Calculated properties

Q: What does harmonic transition-state theory on rev-vdW-DF2 give for the reaction Mo(Cp)* + H* → Mo* + CpH* on Mo(321) (remark: this method missed its lab check on barriers; the saddle is only one stage's, and another may be higher; DFT didn't follow the whole path)?
A: The log₁₀(k1/s⁻¹), forward step, per site with θ = 1 for each adsorbed reactant, T = 200 °C is -5.8, the log₁₀(k1/s⁻¹), forward step, per site with θ = 1 for each adsorbed reactant, T = 300 °C is -2.4, the log₁₀(k1/s⁻¹), forward step, per site with θ = 1 for each adsorbed reactant, T = 400 °C is 0.0 and the 300 °C reverse rate constant per site at unit coverages, log10(k/s⁻¹) is 6.6.

Q: What does harmonic transition-state theory on optB88-vdW//rev-vdW-DF2 give for the reaction Ru(dmbd)* + O* → Ru* + CH3C(CH2)C(CH2)(CH3)O* on Ru(0001) (dmbd: 2,3-dimethylbutadiene) (remark: the same calculation in rev-vdW-DF2 missed its lab check on barriers; the saddle is only one stage's, and another may be higher; DFT didn't follow the whole path)?
A: The log₁₀(k1/s⁻¹), forward step, per site with θ = 1 for each adsorbed reactant, T = 200 °C is -16.3, the log₁₀(k1/s⁻¹), forward step, per site with θ = 1 for each adsorbed reactant, T = 300 °C is -11.4, the log₁₀(k1/s⁻¹), forward step, per site with θ = 1 for each adsorbed reactant, T = 400 °C is -8.0 and the 300 °C reverse rate constant per site at unit coverages, log10(k/s⁻¹) is 1.2.